Calculated properties

a dielectric-dependent hybrid with spin–orbit coupling gives the PbZr0.75Ti0.25O3/YSc0.75Lu0.25O3 heterojunction, pseudomorphic on CaZr0.25Hf0.75O3(001) a valence band offset (PbZr0.75Ti0.25O3 relative to YSc0.75Lu0.25O3) of 0.682 eV, a theoretical bandgap of PbZr0.75Ti0.25O3 of 2.930 eV and a theoretical bandgap of YSc0.75Lu0.25O3 of 6.456 eV.
HSE06 with spin–orbit coupling predicts that the InP0.875Sb0.125/Hg0.0625Cd0.9375S0.5Te0.5 heterojunction, pseudomorphic on GaSb(110) has a valence band offset (InP0.875Sb0.125 relative to Hg0.0625Cd0.9375S0.5Te0.5) of 0.333 eV, a theoretical bandgap of InP0.875Sb0.125 of 0.589 eV and a theoretical bandgap of Hg0.0625Cd0.9375S0.5Te0.5 of 1.240 eV.